{"compound": "wurtzite AlN", "space_group": "P63mc, #186", "system": "Sc–Si complex (Sc_{Al}–Si_{Al}), charge 0, spin 1/2, about C1 symmetry, nucleus: Al with 4 N at 1.86 to 1.91 Å, 5.29 Å from the atom with the most spin", "method": "DD-PBE0 on HSE06 geometries", "remark": "the isotropic part lacks core polarization", "isotropic hyperfine parameter a for ²⁷Al [MHz]": 31.3, "²⁷Al dipolar hyperfine coupling b (A∥ = a_iso + 2b) [MHz]": 1.53}
{"compound": "alpha-Al2O3", "space_group": "R-3c, #167", "system": "substitutional Sc on the Al site (Sc_{Al}), charge -1, spin 1/2, about C1 symmetry, nucleus: Al with 6 O at 1.84 to 2.00 Å, 2.84 Å from the atom with the most spin, mean of 2 alike", "method": "DD-PBE0 on HSE06 geometries", "remark": "the isotropic part lacks core polarization", "isotropic hyperfine parameter a for ²⁷Al [MHz]": 5.83, "²⁷Al dipolar hyperfine coupling b (A∥ = a_iso + 2b) [MHz]": 0.61}